Computed values

SiGe5N8 (Pm, #6), aluminum-on-germanium substitution (site 5 of 5), 1 of 10 replaced | GGA-PBEsol (remark: doubtful: the moment doesn't fit the electron count, so bands are partly filled on this k-mesh) | total magnetization of the cell 0.777 Bohr magnetons | maximum site-projected spin moment 0.158 Bohr magnetons
BaNa2S2 (P-3m1), (11-20) surface, 9.1 Å film | GGA-PBEsol | electron affinity 1.92 eV
MgBe3O4 (P3m1, #156), (11-20) face, 7.2 Å slab | HSE06@PBE | ionisation energy 7.35 eV
2H-MoSe2, indium-on-molybdenum substitution, 1 of 8 replaced | GFN1-xTB (tight binding) (remark: doubtful: it relaxed to a cell whose proportions differ from the given one's by over 8%) | calculated maximum bandgap in the neighbourhood of the Fermi energy 0.418 eV | calculated energy of the lowest unoccupied state relative to the highest occupied state 0.000 eV [measured: undoped MoSe2 (layer-type, P63/mmc): band gap 1.1 eV]
zinc-blende InN, (110) face, 7.1 Å slab | GGA-PBEsol | mean nearest-neighbor separation 2.099 Å | film thickness t from the outermost nuclear positions 5.380 Å | separation of the closest pair of atoms 2.057 Å
Ga2AlPAs2 (Imm2, #44), (010) face, 17.8 Å slab | GGA-PBEsol | mean nearest-neighbor separation 2.386 Å | film thickness t from the outermost nuclear positions 16.28 Å | separation of the closest pair of atoms 2.329 Å
TiNb2TaC4 (P2/m, #10), neutral tantalum-on-niobium antisite defect (site 2 of 2), 32-atom supercell | r²SCAN | average outward displacement of the defect's nearest neighbors -0.017 Å | maximum host-atom displacement 0.017 Å
YBi2O4Cl (P4/mmm, #123), tin-on-bismuth substitution, 1 of 8 replaced | GGA-PBE | lattice constant a 3.893 Å | unit-cell edge length c 9.033 Å | average distance from the dopant site to its 4 nearest neighbors 2.141 Å | per-atom volume change ΔV/V0 -0.690 %
orthorhombic YCrO3, (100) face, 8.4 Å slab | r²SCAN (remark: not the ground state) | calculated band gap Eg 1.28 eV
Hf2ZrTiO8 (Pm, #6), neutral titanium-on-hafnium antisite defect (site 2 of 2), 24-atom supercell | HSE | calculated maximum bandgap in the neighbourhood of the Fermi energy 4.504 eV | calculated energy of the lowest unoccupied state relative to the highest occupied state 4.504 eV
rhombohedral CrCl3, 2D slab, 1L | r²SCAN+rVV10 | cleavage energy 0.21 J/m²
TaWMo (Fmm2, #42), (100) face, 6.4 Å slab | GGA-PBE (remark: doubtful: it includes the strain energy of another functional's geometry) | surface energy 3.56 J/m²
WAs2 (C2/m, #12), (100) face, 12.0 Å slab | GGA-PBE | N(E) within ~0.2 eV of EF 0.593 states/eV per atom
Ti (Fm-3m), (001) surface, 6.2 Å film | MEAM (force field) | surface energy 2.51 J/m² [measured: Ti (P63/mmc): mean surface energy 1.7 J/m²]
NbWMoSi6 (Fmm2, #42), neutral silicon vacancy (next to 3 Mo, 1 Nb, 5 Si and 1 W), 27-atom supercell, elemental reference states | rSCAN (remark: doubtful: it includes the strain energy of another functional's geometry) | energy of formation 2.85 eV
LiRuZn2 (Fm-3m, #225), neutral zinc vacancy, 32-atom supercell, elemental reference states | r²SCAN+SOC | energy of formation 2.17 eV